Simulation summary

Compound, Space group, System, Theory, Remark, Result
SiClI2(ads) → SiI2(ads) + Cl(ads) on Si-terminated tetragonal WSi2(112), -, -, RPBE//rev-vdW-DF2, not checked against measurements; a pose with a barely broken bond is lower, reaction energy (each species adsorbed separately) -0.37 eV
Si(001)-2×1 surface without adsorbates, -, "band of the rock of SiH2 bonded to two Ge (one mode per cell) at the reacting site after the step SiH2(g) → SiH2* (at neighbouring atoms of two dimers in one row (bare Ge and bare Ge)), lateral cell size 2.4 nm²", DFT-PBEsol, "not checked against measurements; the product may have lower forms; rough, from few k-points", "infrared intensity (per cell, summed over both in-plane directions) 1.5 km/mol"
a-InGaZnO4 at a low density of 4.75 g/cm³, -, "O atom (bonded to 1 In, 2 Ga and 1 Zn; 2.89 Å from the defect) at interstitial H (charge -1; as a hydroxyl; nearest metals Ga at 2.3 Å, Zn at 2.4 Å, In at 2.6 Å, Zn at 2.9 Å and In at 3.0 Å)", HSE06 on r²SCAN geometries, "such values missed their lab check; a learned potential made the glass; metals trap two of the electrons, and in HSE06 such forms are almost never as stable as charge +1", quadrupole coupling C_Q of ¹⁷O 3.08 MHz
structurally rearranged amorphous Si3N4 surface bearing NH2 and NH groups, -, "recoil ejection of Si from the surface, Si atom 3.29 Å below the topmost atom, with 4 Si-N bonds to the surface, recoil along the outward surface normal, 1.16 nm² cell, 0 K", DFT-r2SCAN, a learned potential made the glass, mean length of its Si-N bonds to the surface (before the kick) 1.73 Å; Bader charge of the kicked Si (before the kick) 3.04 e; mean Bader charge of the N bonded to it (before the kick) -2.21 e
Nb(110) with 7.3×10¹⁴ F/cm² on its terrace, -, "etch step *NbOF + *F → NbOF2(g) (the Nb is an adatom, and takes F from the terrace), lateral cell area of 1.23 nm²", transition-state theory on RPBE//r²SCAN+rVV10, not checked against measurements; the products lie above the transition state, log10 of the rate constant of crossing the barrier in s⁻¹ (25 °C) 1.3; log10 of the rate constant of crossing the barrier in s⁻¹ (250 °C) 6.5; log10 of the rate constant of crossing the barrier in s⁻¹ (600 °C) 9.2
pseudomorphic Ni/Nb(110), -, θ = 3 ML, r²SCAN+rVV10, -, work function 4.42 eV; shortest distance from the first layer to substrate Nb 2.51 Å; Bader charge per atom of the first layer -0.41 e; magnitude of the top layer's Hirshfeld spin moment per atom 0.85 μB; top layer's d-band centre relative to the Fermi level -1.46 eV
a-In–Ga–Zn–O with cation ratio In:Ga:Zn = 3:1:2, -, "O atom (bonded to 2 In and 1 Zn; 3.36 Å from the defect) at interstitial H (charge -1; as H on metal; nearest metals Ga at 1.7 Å, In at 1.9 Å, Zn at 2.2 Å, Ga at 3.0 Å and In at 3.4 Å)", DFT-r2SCAN, "not checked against measurements; a learned potential made the glass; the structure isn't a minimum in HSE06; usually not the lowest form at this charge; without the cell's charged background, about 0.2 eV higher per unit of positive charge; with the core hole its sign may differ", initial-state O 1s binding-energy shift (relative to its element's mean in the defect-free film) -0.05 eV; initial-state O 1s binding-energy shift (relative to the same atom without the defect) 0.14 eV
alpha-quartz silica, "P3221, no. 154", "Cu interstitial (Cu_{i}), charge 0, spin 1/2, about C2 symmetry, nucleus: O with 2 Si at 1.60 to 1.64 Å, 3.56 Å from the atom with the most spin, mean of 2 alike", PBEsol on HSE06 geometries, this charge is never the stable one, isotropic ¹⁷O hyperfine coupling a -10.1 MHz; axial ¹⁷O hyperfine coupling b (A∥ = a + 2b) -1.46 MHz; quadrupole coupling eQVzz/h of ¹⁷O -5.19 MHz; net spin on the atom (in its Voronoi cell) 0.011 electrons
alpha-alumina, "R-3c, no. 167", "substitutional Hf on the Al site (HfAl), charge 0, spin 1/2, about C3 symmetry, nucleus: Al with 6 O at 1.86 to 2.00 Å, 2.78 Å from the atom with the most spin", DFT-HSE06, -, quadrupole coupling eQVzz/h of ²⁷Al 2.25 MHz; field-gradient asymmetry η 0.00; net spin on the atom (in its Voronoi cell) 0.009 electrons; net s spin on the atom (in its PAW sphere) -0.001 electrons; net d spin on the atom (in its PAW sphere) 0.002 electrons
OH adsorbed on Al/Co-terminated CoAl(110), -, simulation cell of 0.91 nm² in the surface plane, RPBE//rev-vdW-DF2, not checked against measurements, "mean formation energy per adsorbate (1.1 per nm², against H2O(g) and H2(g)) -0.30 eV; mean formation energy per adsorbate (4.4 per nm², against H2O(g) and H2(g)) -0.43 eV"
single W adatom on one layer of pseudomorphic Ta on Mo(110), -, -, r²SCAN+rVV10, this method missed its lab check on metal adatoms; the added element's arrangement is assumed, adsorption energy from the free atom (negative if bound) -5.864 eV
amorphous HfF4, -, "ligand transfer F* + Hacac → acac* + HF, which hands acac to a top Hf atom (originally bonded to 6 F), 1.39 nm² cell", HSE06-D3(BJ)//r²SCAN+rVV10, not checked against measurements; one site of one small amorphous model, "adsorption energy before reaction (negative if bound) -1.69 eV; reaction energy (from the separated reactants to the separated products) -0.82 eV; reaction energy (from the separated reactants to the adsorbed products, before desorption) -1.03 eV; desorption energy of the gaseous product 0.21 eV; reaction energy (from the separated reactants to the separated products, in the surface's lowest form found) -0.99 eV"
gas-phase reaction BiH2(iBu) → BiH + isobutane, -, -, PBE0-D3(BJ), not checked against measurements; the products need a change of spin, activation enthalpy at 298 K (one step) 140.2 kJ/mol; activation entropy at 298 K and 1 bar (one step) 0 J/(mol K)
a-In–Ga–Zn–O with cation ratio In:Ga:Zn = 4:1:1, -, "Ga atom (bonded to 4 O; 3.00 Å from the defect) at interstitial H (charge -1; as H on metal; nearest metals In at 1.8 Å, In at 2.0 Å, In at 2.9 Å, In at 3.0 Å and Ga at 3.0 Å)", DFT-r2SCAN, such values missed their lab check; a learned potential made the glass; usually not the lowest form at this charge, quadrupole coupling C_Q of ⁷¹Ga 16.9 MHz; field-gradient asymmetry η 0.59
an O vacancy near the interface of amorphous HfO2 on amorphous InGaZn4O7, -, 5.4 Å into the amorphous HfO2 from interface 1, HISS, one site in one model; shallow levels aren't counted; the defect moves or rebonds away from this site; a lower structure may be missing, stable charge across the gap of amorphous InGaZn4O7 2 e
clean (0001) facet of Ru, -, "reaction Hf(MeCp)2Me(OMe) → C14H19HfO* + H* (by C-H scission; Hf(MeCp)2Me(OMe) = methoxo(methyl)bis(methylcyclopentadienyl)hafnium) at a full inhibitor layer of 3-hexyne (bound by hexyne → C6H9* + ½ H2; 3.2 per nm²), less one molecule per cell,, 1.57 nm² slab cell, gas phase at 10 Pa", transition-state theory on r²SCAN+rVV10, not checked against measurements; with estimated vibrations, Arrhenius activation energy of the reaction from the adsorbed state (250 °C) 0.66 eV; log10 of the prefactor of the reaction from the adsorbed state in s⁻¹ (250 °C) 10.5; log10 of the rate constant of the reaction from the adsorbed state in s⁻¹ (250 °C) 4.1; log10 of the reverse rate constant in s⁻¹ (250 °C) 6.7; log10 of the reaction probability per collision (250 °C) -9.0
amorphous indium-gallium oxide (2:1 In:Ga), -, "O atom (neighbours Ga at 1.83 Å (which has 4 O), Ga at 1.96 Å (6 O), In at 2.16 Å (6 O)), pristine, quenched model 2", r²SCAN ΔSCF, not checked against measurements; a learned potential made the glass, core-level O 1s binding-energy shift (relative to its element's mean in the defect-free film) 0.61 eV
Mg at an W site in a-WN, -, site average, RPBE on r²SCAN geometries, not checked against measurements; a learned potential made the glass; other atoms move most in some hops; some hops end in hardly any well; only 2 sites gave a value; sites were chosen for an easy hop of the host's atom, barrier to hop into a neighbouring W vacancy 0.10 eV; activation energy of the vacancy hop relative to W's own (barrier difference less binding) -0.79 eV
S-for-Ru substitution at the Σ5 (210)[001] symmetric tilt grain boundary in RuAl of CsCl type, -, "one solute per 1.19 nm² of GB, occupying the most loosely packed Ru site", DFT-r2SCAN, not checked against measurements, segregation energy from a substitutional site in bulk RuAl (negative if bound) -2.09 eV
bare Ir(111), -, "Cl atom (bonded to 3 Ir of the surface; one of 2 alike) of reacted Cl2 (split into 2 × Cl (on Ir)), coverage 0.98 per nm²", PBEsol ΔSCF on r²SCAN+rVV10 geometries, other products may be lower, "core-level Cl 2p3/2 binding energy (from the Fermi level, calibrated to one measured line) 198.92 eV"
Na3Pt4Ge4, "I-43m, no. 217", crystal structure from r2SCAN, r²SCAN + spin-orbit coupling + Boltzmann transport with a constant mean free path, the same calculation in r2SCAN missed its lab check, ordinary weak-field Hall coefficient at 295 K (negative if electron-like) 0.266 ×10⁻¹⁰ m³/C
gas-phase dissociative ionization e⁻ + MoO2(OMe)2 → MoO(OMe)2 + O⁺ + 2 e⁻, -, -, ωB97M-V//ωB97X-D3(BJ), not checked against measurements; a ground state's spin is unsure, thermochemical threshold energy at 0 K 20.09 eV
Rh5Ga2As, "Pbam, no. 55", "r2SCAN-relaxed structure, c < a < b", DFT-r2SCAN, -, mean Fermi velocity 2.50 ×10⁵ m/s
wurtzite gallium nitride, -, substitutional Fe on the Ga site (FeGa), DFT-r2SCAN, -, "distance from the Fe atom to its nearest neighbour, N (charge +2) 1.84 Å; displacement of the Fe atom from the lattice site (charge +2) 0.01 Å; distance from the Fe atom to its nearest neighbour, N (charge +1) 1.90 Å; displacement of the Fe atom from the lattice site (charge +1) 0.01 Å; distance from the Fe atom to its nearest neighbour, N (charge 0) 1.96 Å; displacement of the Fe atom from the lattice site (charge 0) 0.01 Å"
4H-SiC (P63mc) with Sn on 1.56% of the C sites (7.6×10²⁰ cm⁻³), -, "periodic array of neutral dopants, site beside 4 Si (hexagonal), at the undoped r2SCAN lattice, site symmetry 3m, no spin-orbit coupling", TASK on r²SCAN geometries, "not checked against measurements; another form is close in energy, and other methods may prefer it", "band velocity relative to the undoped band's (corrected for the array's band folding, conduction band, at the level that one electron per dopant would reach) 1; spectral weight kept by the unfolded band (conduction band, at the level that one electron per dopant would reach) 95 %; share of the band on Sn (conduction band, at the level that one electron per dopant would reach) 2.7 %; share of the band on the replaced atom before doping (conduction band, at the level that one electron per dopant would reach) 0.3 %"
wet-etch step in which aqueous HF2⁻ breaks the Si-H bond of SiGeSn (modeled as the cluster Si(SiH3)(SnH3)(OH)-H), -, "3 additional explicit water molecules, 1 M etchant, direct pathway without adduct formation", ωB97M-V/C-PCM//B3LYP-D4, this method missed its lab check; the change with temperature is unreliable; a lower path may exist, "log10 of the Eyring rate per bond in s⁻¹ (80 °C, 1 mol/L of etchant) -6.7"
pristine Si0.5Ge0.5(100) with tilted dimers in a p(2×2) arrangement, -, "PCl3 adsorbed, 1.22 nm² slab cell, gas phase at 10 Pa", transition-state theory on optB88-vdW//r²SCAN+rVV10, not checked against measurements; one random arrangement of the alloy, "log10 of the equilibrium fractional coverage by the intact molecule, ignoring reactions (250 °C) -4.8"
O vacancy near the o-Hf0.5Zr0.5O2(100)/a-Al2O3 interface, -, "0.0 Å into the amorphous Al2O3 from interface 1, total charge 0, reaction: among the atoms of the O vacancy + H2, a step that breaks Al-H and Al-H and forms Zr-H and Hf-H", r²SCAN+rVV10, one path at one site in one model; not checked against measurements, energy of the initial state relative to the neutral site alone and H2 in the gas -1.34 eV
amorphous indium-gallium oxide (1:1 In:Ga), -, "In atom (bonded to 6 O; to 5 O without the defect; 2.75 Å from the defect) at an O vacancy holding two H (charge +2; as one H on metal and a hydroxyl; the missing O was bonded to 2 In and 1 Ga; nearest metals Ga at 1.9 Å, In at 2.3 Å, In at 2.3 Å, Ga at 3.6 Å and In at 3.7 Å)", DFT-r2SCAN, "such values missed their lab check, which had only other elements; a learned potential made the glass", quadrupole coupling C_Q of ¹¹⁵In 318 MHz; field-gradient asymmetry η 0.62
Hf0.5Zr0.5O2 (Pca2₁) doped with C at 6.25% of the cation sublattice, -, "fully relaxed, one Hf15Zr15C2O64 special quasirandom structure (SQS), single-domain, x_1 along the long axis and x_3 along P, with P referenced to fluorite", DFT-PBEsol, not checked against measurements, "piezoelectric constant d33 -0.5 pm/V; piezoelectric constant d31 -2.7 pm/V; piezoelectric constant d32 -2.1 pm/V; piezoelectric constant d15 -2.7 pm/V; piezoelectric constant d24 7.3 pm/V; piezoelectric constant d33,f of a clamped film (along c) -2.05 pm/V"
a-In–Ga–Zn–O with cation ratio In:Ga:Zn = 5:1:3, -, "In atom (neighbours O at 2.13, 2.13, 2.17, 2.23, 2.30 and 2.51 Å; nearest metal In at 3.16 Å; 5.2 Å from the defect) at an O vacancy (charge +1; the missing O was bonded to 4 In; nearest metals In at 2.0 Å, In at 2.4 Å, In at 2.6 Å, In at 2.6 Å and Zn at 3.3 Å)", DFT-r2SCAN, a learned potential made the glass; it may ionize in a larger cell, net s spin on the atom (in its PAW sphere) 0.004 electrons; net p spin on the atom (in its PAW sphere) 0.001 electrons; net d spin on the atom (in its PAW sphere) 0.000 electrons
the reaction TiH(N(CH3)2)2Cl* → Ti(N(CH3)2)2Cl* + H* on Al-terminated Al3Ti(110), -, -, harmonic transition-state theory on r²SCAN+rVV10//rev-vdW-DF2, the same calculation in rev-vdW-DF2 missed its lab check on barriers; may include the slab's own magnetism, "log10 of the forward rate constant in s⁻¹ (200 °C) 6.3; log10 of the forward rate constant in s⁻¹ (300 °C) 7.7; log10 of the forward rate constant in s⁻¹ (400 °C) 8.6; log10 of the backward rate constant in s⁻¹ (300 °C, per site at unit coverages) 8.8"